Calculated properties

1. Σ3 asymmetric tilt boundary between the (22-1) and (001) grains of rock-salt HfN, tilted about [1-10]: PBEsol + Landauer transport (remark: the same calculation in r2SCAN missed its lab check on pure metals' clean boundaries; a lower structure may exist) area-specific resistance 1.91 fΩ m², R̄ (incident from (22-1) grain) 69.7 %, R̄ (incident from (001) grain) 66.5 %, ballistic Landauer conductance per unit area 0.3566 ×10¹⁵ S/m²